formula & symmetry & theory & polycrystalline transverse sound velocity [km/s] & θ_D from elastic constants [K] \\
\hline
Zn2Ni2TiSiO8 & #44 & rigid-ion Morse (force field) & 4.012 & 618.2 \\
BeAgGaS3 & P-1 & DFT (LDA) & 2.275 & 286.0 \\
SrCa2Hg3 intermetallic & #164 & MACE-MPA-0 (machine-learned potential) & 1.493 & 160.1 \\
In4P3N & #215 & DFT (r2SCAN) & 2.638 & 309.3 \\
Zr2GeSi3O12 & #3 & DFT-PBEsol & 2.813 & 376.8 \\
indium gallium aluminum selenide InGaAl2Se6 & #146 & DFT (LDA) & 2.309 & 277.3 \\
In3Al3As2PBi3 & #8 & r2SCAN+rVV10 & 2.128 & 229.0 \\
AgBi2S3Br & P21/m & DFT-PBEsol & 1.641 & 192.4 \\
AlInGa2O6 & R3 & DFT-PBE & 3.781 & 575.3 \\
ordered Hf0.75Zr0.25Al3 & #38 & MACE-MPA-0 (machine-learned potential) & 3.734 & 478.9 \\
Hg4SeTeS2 & #25 & PET-OMat-S (machine-learned potential) & 1.247 & 134.4 \\
scandium aluminum indium nitride ScAlInN3 & #9 & MACE-MPA-0 (machine-learned potential) & 3.377 & 472.2 \\